Sc5Rh4Au (P4/mmm) was studied in r2SCAN, where its gold electric field gradient (V_zz) equals 2.02 ×10²¹ V/m², its Au quadrupolar asymmetry parameter η_Q equals 0.00, its absolute value of eQV_zz/h at the gold nucleus equals 26.7 MHz and its Au NQR frequency ν_NQR (highest line) equals 13.3 MHz. Within r2SCAN+U+rVV10, CaFeCl6 (calcium iron chloride) (C2/c) is found to have a calcium electric field gradient (V_zz) of 1.75 ×10²¹ V/m², a Ca quadrupolar asymmetry parameter η_Q of 0.62, an absolute value of eQV_zz/h at the calcium nucleus of 1.73 MHz, a Ca NQR frequency ν_NQR (highest line) of 0.356 MHz, an iron electric field gradient (V_zz) of -4.43 ×10²¹ V/m² and a Fe quadrupolar asymmetry parameter η_Q of 0.26. La2Ir2Te (lanthanum iridium telluride) (P63/mmc) was studied in r2SCAN+rVV10, where its iridium electric field gradient (V_zz) equals 15.3 ×10²¹ V/m² and its Ir quadrupolar asymmetry parameter η_Q equals 0.00. Co2Ni4Pt3 (C2/m) was studied in r2SCAN, where its cobalt electric field gradient (V_zz) equals -2.75 ×10²¹ V/m², its Co quadrupolar asymmetry parameter η_Q equals 0.50, its absolute value of eQV_zz/h at the cobalt nucleus equals 28.0 MHz and its Co NQR frequency ν_NQR (highest line) equals 5.84 MHz. K2Hg2CdSe4 (potassium mercury cadmium selenide) (C2/m) was studied in r2SCAN+rVV10, where its mercury electric field gradient (V_zz) equals 26.0 ×10²¹ V/m² and its Hg quadrupolar asymmetry parameter η_Q equals 0.47. the Hf-Pd-Au compound Hf2PdAu6 (C2/m) was studied in r2SCAN, where its hafnium electric field gradient (V_zz) equals -4.76 ×10²¹ V/m², its Hf quadrupolar asymmetry parameter η_Q equals 0.62, its absolute value of eQV_zz/h at the hafnium nucleus equals 388 MHz and its Hf NQR frequency ν_NQR (highest line) equals 79.8 MHz. LaYIr2P2O2 (P4mm) was studied in r2SCAN, where its iridium electric field gradient (V_zz) equals 1.73 ×10²¹ V/m², its Ir quadrupolar asymmetry parameter η_Q equals 0.11, its absolute value of eQV_zz/h at the iridium nucleus equals 34.0 MHz and its Ir NQR frequency ν_NQR (highest line) equals 17.1 MHz. the Y-Au-Zn compound Y2AuZn (P4/mmm) was studied in r2SCAN, where its gold electric field gradient (V_zz) equals 11.3 ×10²¹ V/m², its Au quadrupolar asymmetry parameter η_Q equals 0.00, its absolute value of eQV_zz/h at the gold nucleus equals 149 MHz and its Au NQR frequency ν_NQR (highest line) equals 74.6 MHz. Bi4AuTe7 (bismuth gold telluride) (P-3m1) was studied in r2SCAN+rVV10, where its gold electric field gradient (V_zz) equals 3.27 ×10²¹ V/m², its Au quadrupolar asymmetry parameter η_Q equals 0.00, its absolute value of eQV_zz/h at the gold nucleus equals 43.3 MHz and its Au NQR frequency ν_NQR (highest line) equals 21.6 MHz. Sr3Ir4Ge4 (strontium iridium germanide) (I-43m) was studied in r2SCAN, where its iridium electric field gradient (V_zz) equals -4.35 ×10²¹ V/m² and its Ir quadrupolar asymmetry parameter η_Q equals 0.00. Within r2SCAN, SrNiIrAs2 (I-4m2) is found to have an iridium electric field gradient (V_zz) of 3.21 ×10²¹ V/m², an Ir quadrupolar asymmetry parameter η_Q of 0.00, an absolute value of eQV_zz/h at the iridium nucleus of 63.3 MHz and an Ir NQR frequency ν_NQR (highest line) of 31.6 MHz. CrNi6Ir (I4/mmm) was studied in r2SCAN, where its iridium electric field gradient (V_zz) equals -11.8 ×10²¹ V/m² and its Ir quadrupolar asymmetry parameter η_Q equals 0.00. Within r2SCAN, Sc3AuN (scandium gold nitride) (R-3c) is found to have a gold electric field gradient (V_zz) of -13.3 ×10²¹ V/m² and an Au quadrupolar asymmetry parameter η_Q of 0.00. Within r2SCAN, iron platinum (FePt) (Pmma) is found to have an iron electric field gradient (V_zz) of -3.70 ×10²¹ V/m², a Fe quadrupolar asymmetry parameter η_Q of 0.41, a platinum electric field gradient (V_zz) of -6.65 ×10²¹ V/m² and a Pt quadrupolar asymmetry parameter η_Q of 0.74. Within r2SCAN, MnRh2Pt (I-4m2) is found to have a platinum electric field gradient (V_zz) of 3.01 ×10²¹ V/m² and a Pt quadrupolar asymmetry parameter η_Q of 0.00. Within r2SCAN, the Sr-Ni-Au compound Sr6NiAu2 (R-3) is found to have a gold electric field gradient (V_zz) of -2.39 ×10²¹ V/m², an Au quadrupolar asymmetry parameter η_Q of 0.00, an absolute value of eQV_zz/h at the gold nucleus of 31.6 MHz and an Au NQR frequency ν_NQR (highest line) of 15.8 MHz.